SiSn (P63mc) (-0.5% biaxial strain in the (0001) plane) was studied in DFT-PBE (remark: doubtful), where its mean in-plane normal stress in the tension-positive convention equals -0.549 GPa.
InCuGeSe<sub>4</sub> (I-4) (+2% biaxial strain in the (001) plane, other dimensions held) was studied in DFT-PBEsol (remark: doubtful), where its mean in-plane normal stress in the tension-positive convention equals 1.509 GPa.
Within DFT-PBE, zinc-blende ZnSe (F-43m) (-0.5% biaxial strain in the (001) plane) (remark: doubtful) is found to have a mean in-plane normal stress in the tension-positive convention of -0.369 GPa.
Within DFT-PBEsol, SrCaGa2H2F8 (I4/mmm) (-1% biaxial strain in the (100) plane) is found to have a mean in-plane normal stress in the tension-positive convention of -1.761 GPa.
Within DFT-PBEsol, TiHfLaKO<sub>6</sub> (Pmm2) (+2.4% biaxial strain in the (100) plane) is found to have a mean in-plane normal stress in the tension-positive convention of 6.142 GPa.
Within DFT-PBEsol, BaSr2Sn3O9 (P4/mmm) (+3% biaxial strain in the (001) plane) is found to have a mean in-plane normal stress in the tension-positive convention of 8.590 GPa.
MoW<sub>2</sub>O<sub>9</sub> (Cmmm) (-2.25% biaxial strain in the (001) plane) was studied in DFT-r2SCAN, where its mean in-plane normal stress in the tension-positive convention equals -11.74 GPa.
zinc-blende BiIn (+3% biaxial strain in the (110) plane) was studied in DFT (LDA), where its mean in-plane normal stress in the tension-positive convention equals 1.829 GPa.
Within DFT-r2SCAN, Pb<sub>3</sub>Na (P4/mmm) (-2.25% biaxial strain in the (110) plane) is found to have a mean in-plane normal stress in the tension-positive convention of -0.966 GPa.
Within DFT-r2SCAN, monoclinic HfO2 (P21/c) (-2.25% biaxial strain in the (001) plane) is found to have a mean in-plane normal stress in the tension-positive convention of -10.41 GPa.
Within DFT-PBEsol, WZrO<sub>5</sub> (Pm) (-4.5% biaxial strain in the (100) plane, other dimensions held) is found to have a mean in-plane normal stress in the tension-positive convention of -13.45 GPa.
monoclinic AlGaO<sub>3</sub> (C2/m) (-0.75% biaxial strain in the (001) plane) was studied in DFT-PBEsol (remark: doubtful), where its mean in-plane normal stress in the tension-positive convention equals -2.596 GPa.
Sn2Ge2SeSTe2 (Pm) (+3% biaxial strain in the (001) plane) was studied in r2SCAN+rVV10, where its mean in-plane normal stress in the tension-positive convention equals 1.296 GPa.
Ge2SiN4 (Cc) (-0.75% biaxial strain in the (001) plane) was studied in DFT-PBEsol, where its mean in-plane normal stress in the tension-positive convention equals -3.452 GPa.
Ga6SeS5 (Cm) (+3% biaxial strain in the (100) plane) was studied in PBE+D3(BJ), where its mean in-plane normal stress in the tension-positive convention equals 1.807 GPa.
Within DFT-PBEsol, AgInCuSn (Pm) (-2.4% biaxial strain in the (001) plane) (remark: doubtful) is found to have a mean in-plane normal stress in the tension-positive convention of -1.867 GPa.
macedonite (TiPbO<sub>3</sub>) (+2.4% biaxial strain in the (001) plane) was studied in DFT-PBEsol (remark: doubtful), where its mean in-plane normal stress in the tension-positive convention equals 4.723 GPa.
Within DFT-PBE, Ni<sub>4</sub>PdCo<sub>2</sub> (R-3m) (+2.4% biaxial strain in the (0001) plane) is found to have a mean in-plane normal stress in the tension-positive convention of 8.295 GPa.
Within DFT-PBEsol, NiTi<sub>4</sub>P (P4/mcc) (+1.5% biaxial strain in the (100) plane) (remark: doubtful) is found to have a mean in-plane normal stress in the tension-positive convention of 2.935 GPa.
Within DFT-PBE, SnTiBa<sub>2</sub>O<sub>6</sub> (P4mm) (+2% biaxial strain in the (001) plane) is found to have a mean in-plane normal stress in the tension-positive convention of 5.035 GPa.
Within DFT-PBEsol, SrHfBi2Sb4 (P4/mmm) (+3% biaxial strain in the (001) plane) is found to have a mean in-plane normal stress in the tension-positive convention of 1.681 GPa.
BaSrHf2O6 (P4/mmm) (+3% biaxial strain in the (001) plane, other dimensions held) was studied in DFT-PBEsol, where its mean in-plane normal stress in the tension-positive convention equals 11.05 GPa.
GeSi<sub>2</sub>N<sub>4</sub> (Cc) (-2% biaxial strain in the (001) plane) was studied in DFT-PBEsol, where its mean in-plane normal stress in the tension-positive convention equals -10.65 GPa.
Within DFT-r2SCAN, SiO2 (P6222) (+2% biaxial strain in the (11-20) plane, other dimensions held) is found to have a mean in-plane normal stress in the tension-positive convention of 6.376 GPa.